1. Ti2Mo2CN (space group I-4m2), (100) surface, 6.4 Å film: PBE theoretical electronic band gap 0.00 eV
2. (112̄0)-oriented rhombohedral C₃Nb₂Ta₂ surface (space group R3m, No. 160), 4.7 Å thick film: PBE theoretical electronic band gap 0.00 eV